Calculated properties

Y3RhPd2 (space group P4/mmm) | r2SCAN | average Bader volume per Y atom 15.2 Å3 | average Bader volume per Rh atom 26.5 Å3 | average Bader volume per Pd atom 26.7 Å3
ZnAgLaSr (space group F-43m, #216) | r2SCAN | absorption cross section per particle volume (C_abs/V) for a small sphere immersed in water, 400 to 700 nm 32 μm²/μm³ | absorption cross section per particle volume (C_abs/V) for a small sphere immersed in water, 700 to 1350 nm 8.4 μm²/μm³
In2Nd2BaO7 (space group P42/mnm, #136) | r2SCAN | formation energy per atom -2.78 eV/atom
Fe4Pt (space group I4/m) | r2SCAN | 11 component of the elastic stiffness tensor in Voigt notation 307 GPa | 12 component of the elastic stiffness tensor in Voigt notation 122 GPa | 13 component of the elastic stiffness tensor in Voigt notation 162 GPa | 33 component of the elastic stiffness tensor in Voigt notation 268 GPa | 44 component of the elastic stiffness tensor in Voigt notation 122 GPa | 66 component of the elastic stiffness tensor in Voigt notation 81.2 GPa